Crystal; Space group; Case; Theory; Remark; Surface energy σ [J/m2]
InCuTe2(100) surface; Pmn21; 11.0 Å thin film; r2SCAN+SOC; doubtful: it includes the strain energy of another functional's geometry; 0.3